Simulation summary

| Formula | Space group | System | Method | Remark | Tensile surface stress averaged over directions [N/m] |
|---|---|---|---|---|---|
| (111)-oriented cubic CeRh3B surface | Pm-3m | outermost layer a half-occupied layer of B, subsurface CeRh3 | r2SCAN | - | 2.1 |
| (001)-oriented monoclinic BaCaCoN2 surface | C2/m | outermost layer Ba, subsurface N | r2SCAN | The ionisation energy lies outside the usual range, so it may be wrong | 1.1 |